First-principles data

amorphous mixed oxide of indium, gallium and zinc in the atomic proportions 5:1:6, O atom (bonded to 4 In; 3.90 Å from the defect) at interstitial H (charge -1; as a hydroxyl; nearest metals In at 2.6 Å, In at 2.7 Å, In at 2.7 Å, Zn at 2.8 Å and Ga at 2.9 Å) | r2SCAN (remark: such values missed their lab check; a learned potential made the glass; metals trap two of the electrons, and in HSE06 such forms are almost never as stable as charge +1; includes a lasting rearrangement of the glass) | C_Q(¹⁷O): -1.78 MHz | asymmetry parameter of the nuclear quadrupole interaction: 0.30
amorphous InGaZnO4 generated with a cooling rate of 270 K/ps, O atom (bonded to 2 In and 1 Ga; 3.84 Å from the defect) at an O vacancy holding one H (charge +1; as H on metal; the missing O was bonded to 2 In and 2 Zn; nearest metals In at 1.9 Å, In at 2.4 Å, Zn at 2.8 Å, Zn at 2.8 Å and Zn at 3.0 Å) | HSE06 on r2SCAN geometries (remark: such values missed their lab check; a learned potential made the glass) | C_Q(¹⁷O): 4.39 MHz
amorphous Ga-Zn oxide (Ga:Zn = 1:1), O atom (bonded to 1 Ga and 3 Zn; 2.82 Å from the defect) at interstitial H (charge -1; as H on metal; nearest metals Ga at 1.6 Å, Zn at 2.4 Å, Ga at 3.0 Å, Ga at 3.2 Å and Zn at 3.3 Å) | HSE06 on r2SCAN geometries (remark: such values missed their lab check; a learned potential made the glass; usually not the lowest form at this charge) | C_Q(¹⁷O): 3.05 MHz
amorphous mixed oxide of indium, gallium and zinc in the atomic proportions 3:1:1, O atom (bonded to 3 In at 2.10 to 2.14 Å) (the higher in coupling of 2 such), melt-quench model no. 3, without defects | r2SCAN with semicore states (remark: such values missed their lab check; a learned potential made the glass) | C_Q(¹⁷O): 5.08 MHz
amorphous InGaO_x (In/Ga = 3/1), O atom (bonded to 3 In; 3.61 Å from the defect) at an O vacancy holding one H (charge +1; as H on metal; the missing O was bonded to 3 In and 1 Ga; nearest metals In at 2.1 Å, In at 2.4 Å, In at 2.5 Å, Ga at 3.2 Å and Ga at 3.4 Å) | HSE06 on r2SCAN geometries (remark: such values missed their lab check; a learned potential made the glass; includes a lasting rearrangement of the glass) | C_Q(¹⁷O): 4.39 MHz
amorphous mixed oxide of indium, gallium and zinc in the atomic proportions 1:2:1, O atom (bonded to 1 In and 2 Ga; 3.80 Å from the defect) at an O vacancy holding two H (charge +2; as one H on metal and a hydroxyl; the missing O was bonded to 1 Ga and 3 Zn; nearest metals Zn at 1.8 Å, Zn at 1.9 Å, Zn at 2.1 Å, Ga at 2.4 Å and In at 3.4 Å) | r2SCAN (remark: such values missed their lab check; a learned potential made the glass) | C_Q(¹⁷O): 5.34 MHz | asymmetry parameter of the nuclear quadrupole interaction: 0.65
amorphous InZnO_x (In/Zn = 1/5), O atom (bonded to 1 In and 3 Zn; 3.90 Å from the defect) at an O vacancy (charge +2; the missing O was bonded to 3 In; nearest metals In at 2.1 Å, In at 2.3 Å, In at 2.9 Å, Zn at 2.9 Å and Zn at 3.1 Å) | LAK on r2SCAN geometries (remark: such values missed their lab check; a learned potential made the glass; includes a lasting rearrangement of the glass) | C_Q(¹⁷O): 2.58 MHz
amorphous mixed oxide of indium, gallium and zinc in the atomic proportions 2:1:1, O atom (bonded to 2 In, 1 Ga and 1 Zn; 3.50 Å from the defect) at interstitial H (charge -1; as a hydroxyl; nearest metals Ga at 2.5 Å, Ga at 2.6 Å, In at 2.7 Å, In at 2.7 Å and In at 2.8 Å) | LAK on r2SCAN geometries (remark: such values missed their lab check; a learned potential made the glass; metals trap two of the electrons, and in HSE06 such forms are almost never as stable as charge +1; includes a lasting rearrangement of the glass) | C_Q(¹⁷O): -2.88 MHz